First-principles data

With DFT-r2SCAN, we obtain for the (001) facet of Zr3Ni2Ge3 (Cmcm) (spin-unpolarized) a surface energy σ of 1.8 J/m^2. With r2SCAN+rVV10, we obtain for the (0001) facet of K6PtSb2 (R-3m) a surface energy σ of 0.3 J/m^2. Calculations on the (103) facet of Zn2OS (I-42d) with r2SCAN+rVV10 yield a surface energy σ of 1.0 J/m^2. With DFT-r2SCAN, we obtain for the (110) facet of TiTaMo (I4mm) a surface energy σ of 2.3 J/m^2.